Calculated properties

bare Ru(0001), Co(CO)3(NO) adsorbed on a full inhibitor layer of (dimethylamino)trimethylsilane (bound by SiMe3(NMe2) → SiC5H14N* + ½ H2; 1.9 per nm²), 1.57 nm² cell, gas at 10 Pa; transition-state theory on rev-vdW-DF2//r2SCAN+rVV10 (remark: not checked against measurements; it binds more strongly between the inhibitors; with estimated vibrations); lg θeq for molecular adsorption at 250 °C, with no reactions considered: -10.4
O-Ru(cymene)(chd·H)*-decorated amorphous HfO2 (6.7 OH per nm²), made by O-H* + Ru(cymene)(chd) → O-Ru(cymene)(chd·H)*, H2 adsorbed, 1.19 nm² surface unit cell, gas-phase pressure of 10 Pa; transition-state theory on ωB97M-V//r2SCAN+rVV10 (remark: not checked against measurements; one patch of a glass that a learned potential made); lg θeq for molecular adsorption at 250 °C, with no reactions considered: -7.6
W (110), bare, bis(ethylbenzene)molybdenum adsorbed on a full inhibitor layer of aniline (bound by aniline → C6H6N* + ½ H2; 2.7 per nm²), less one molecule per cell,, 1.48 nm² surface unit cell, gas-phase pressure of 10 Pa; transition-state theory on optB88-vdW//r2SCAN+rVV10 (remark: not checked against measurements; a structure isn't fully relaxed; crowded by its periodic images; with estimated vibrations); lg θeq for molecular adsorption at 250 °C, with no reactions considered: -3.9
bare Co(0001), MoO2Cl2 adsorbed on a full inhibitor layer of butylphosphonic acid (bound by BuPO3H2 → PC4H10O3* + ½ H2; 5.4 per nm²), 1.47 nm² cell, gas at 10 Pa; transition-state theory on r2SCAN+rVV10 (remark: not checked against measurements; with estimated vibrations); lg θeq for molecular adsorption at 400 °C, with no reactions considered: -10.3
dried amorphous SiO2, with strained, exposed Si and 1.4 free OH per nm², tricarbonyl(trimethylenemethane)ruthenium adsorbed on a full inhibitor layer of butanethiol (bound by BuSH → C4H9S* + H*; 0.7 per nm²), 1.45 nm² cell, gas at 10 Pa; transition-state theory on HSE06-D3(BJ)//r2SCAN+rVV10 (remark: not checked against measurements; one patch of a glass that a learned potential made; the slab has a lower form; with estimated vibrations); lg θeq for molecular adsorption at 250 °C, with no reactions considered: -7.5
a-Si3N4 (F: 4.3 nm⁻², NH: 4.3 nm⁻²), bis(cyclopentadienyl)ruthenium adsorbed, 1.16 nm² surface unit cell, gas-phase pressure of 10 Pa; transition-state theory on optB88-vdW//r2SCAN+rVV10 (remark: not checked against measurements; one patch of a glass that a learned potential made; the slab has a lower form); lg θeq for molecular adsorption at 250 °C, with no reactions considered: -5.9
Cu (111), bare, (cyclopentadienyl)trimethoxohafnium adsorbed on a full inhibitor layer of butanethiol (bound by BuSH → C4H9S* + ½ H2; 6.1 per nm²), less one molecule per cell,, 1.48 nm² surface unit cell, gas-phase pressure of 10 Pa; transition-state theory on optB88-vdW//r2SCAN+rVV10 (remark: not checked against measurements; with estimated vibrations); lg θeq for molecular adsorption at 250 °C, with no reactions considered: -5.2
a-Al2O3 (7.2 OH/nm²), trimethylindium adsorbed on a full inhibitor layer of aniline (bound by aniline + OH* → C6H6N* + H2O; 4.5 per nm²), less one molecule per cell,, 1.11 nm² surface unit cell, gas-phase pressure of 10 Pa; transition-state theory on ωB97M-V//r2SCAN+rVV10 (remark: not checked against measurements; one patch of a glass that a learned potential made; the slab has a lower form; with estimated vibrations); lg θeq for molecular adsorption at 250 °C, with no reactions considered: -4.7
clean (100)-oriented TiN surface, bis(ethylcyclopentadienyl)ruthenium adsorbed on a full inhibitor layer of butanoic acid (bound by nPrCOOH → C4H7O2* + ½ H2; 5.6 per nm²), less one molecule per cell,, 1.78 nm² surface unit cell, gas-phase pressure of 10 Pa; transition-state theory on r2SCAN+rVV10 (remark: not checked against measurements; with estimated vibrations); lg θeq for molecular adsorption at 250 °C, with no reactions considered: -7.9
bare CoSi2(111), ending in a Si-Co-Si trilayer, Mo(CO)6 adsorbed, 1.10 nm² cell, gas at 10 Pa; transition-state theory on optB88-vdW//r2SCAN+rVV10 (remark: not checked against measurements; a lower, reacted state exists; includes a rearrangement of the surface; the adsorbed molecule has a nearly broken bond); lg θeq for molecular adsorption at 250 °C, with no reactions considered: -14.3
amorphous WO3 with 4.1 × 10¹⁴ OH/cm² (model of W native oxide), MoCl5 adsorbed on a full inhibitor layer of trimethoxy(propyl)silane (bound by Si(nPr)(OMe)3 + H* → SiC5H13O2* + CH4O; 2.0 per nm²), 1.46 nm² surface unit cell, gas-phase pressure of 10 Pa; transition-state theory on rev-vdW-DF2//r2SCAN+rVV10 (remark: not checked against measurements; one patch of a glass that a learned potential made; with estimated vibrations); lg θeq for molecular adsorption at 400 °C, with no reactions considered: -9.8
H-terminated Si0.5Ge0.5(100)-(2×1) (one H per dimer atom), tricarbonyl(2,3-dimethylbutadiene)ruthenium adsorbed, 1.22 nm² surface unit cell, gas-phase pressure of 10 Pa; transition-state theory on optB88-vdW//r2SCAN+rVV10 (remark: not checked against measurements; one random arrangement of the alloy); lg θeq for molecular adsorption at 250 °C, with no reactions considered: -7.7